Q: What does rev-vdW-DF2 give for the band of the O-H stretch of OH bonded to Hf (the 2nd highest in wavenumber of 3 such; one mode per cell) at the reacting site before the step Hf-O-H* + Zr(NMe2)4 → Hf-O-Zr(NMe2)3* + HNMe2 (earlier: HfCl4 binds at O-H and loses Cl as HCl, then H2O replaces the grafted group's Cl with OH, releasing HCl (three times)) on hydroxylated (101) face of α-cristobalite SiO2 with 4.9 OH nm⁻² present as single silanols (1.6 nm² cell) (remark: not checked against measurements)?
A: The infrared intensity (per cell, field normal to the surface) is 0.9 km/mol.

Task: estimate the GGA-PBEsol result for the band of the bend of OH bonded to Hf and Si (one mode per cell) at the reacting site before the step O-H* + O-HfCl3* → (O)2HfCl2* + HCl (earlier: HfCl4 binds at O-H and loses Cl as HCl) on Si(100)-(2×1) with coadsorbed OH and H (one pair per dimer, all OH along one edge of the dimer row) (1.2 nm² cell) (remark: not checked against measurements; rough, from few k-points).
Answer: infrared intensity (per cell, summed over both in-plane directions) 110 km/mol

Task: estimate the GGA-PBEsol result for the band of the O-H stretch of hydrogen-bonded OH bonded to two Zn (one mode per cell) at the reacting site before the step O-H* + O-AlCl2* → (O)2AlCl* + HCl (earlier: AlCl3 monomer binds at O-H and loses Cl as HCl) on amorphous InGaZnO4 with 6.9 OH per nm² (1.2 nm² cell) (remark: not checked against measurements; one small patch, and a learned potential made the glass; other bonds also changed, which the equation doesn't show; rough, from few k-points).
Answer: infrared intensity (per cell, summed over both in-plane directions) 400 km/mol

Q: What does r2SCAN+rVV10 give for the band of the antisymmetric deformation of CH3 bonded to N (12 modes per cell) at the reacting site after the step N-H* + Hf(NMe2)4 → N-Hf(NMe2)3* + HNMe2 on β-Si3N4(10-10) with 4.5 NH2 and 4.5 NH per nm² (1.3 nm² cell) (remark: not checked against measurements; the product may have lower forms)?
A: The infrared intensity (per cell, field normal to the surface) is 15 km/mol.

Q: What does r2SCAN+rVV10 give for the band of the Hf-N stretch of NH bonded to Ga and Hf (mixed with the Ga-N stretch of NH bonded to Ga and Hf; one mode per cell) at the reacting site after the step N-H* + HfCl4 → N-HfCl3* + HCl on (10-10) face of GaN whose topmost Ga atoms each carry one NH2 and whose topmost N atoms each carry one H (1.0 nm² cell) (remark: not checked against measurements; the product may have lower forms)?
A: The infrared intensity (per cell, field normal to the surface) is 48 km/mol.

Task: estimate the rev-vdW-DF2 result for the band of the symmetric stretch of H bonded to Mo and Si (mixed with the antisymmetric stretch of H bonded to Mo and Si; 4 modes per cell) at the reacting site after the step Si2H6 → SiH3* + SiH3* on uncovered (110) face of molybdenum (1.1 nm² cell) (remark: not checked against measurements; the product may have lower forms).
Answer: infrared intensity (per cell, field normal to the surface) 34 km/mol

Task: estimate the r2SCAN+rVV10 result for the band of the rock of CH3 bonded to N (the 3rd highest in wavenumber of 3 such; 6 modes per cell) at the reacting site after the step Ge-H* + Hf(NMe2)4 → Ge-Hf(NMe2)3* + HNMe2 on Ge(100)-(2×1)-H phase with all dimers doubly occupied as H–Ge–Ge–H (1.3 nm² cell) (remark: not checked against measurements; the product may have lower forms).
Answer: infrared intensity (per cell, field normal to the surface) 2.3 km/mol

Q: What does r2SCAN+rVV10 give for the band of the C-H stretch of CH2 bonded to Al and C (the higher in wavenumber of 2 such; one mode per cell) at the reacting site after the step O-H* + AlEt3 → O-AlEt2* + C2H6 on hydroxylated m-HfO2(-111) with 2.3 terminal and 2.3 bridging OH groups per nm² (1.3 nm² cell) (remark: not checked against measurements; the product may have lower forms)?
A: The infrared intensity (per cell, field normal to the surface) is 8.1 km/mol.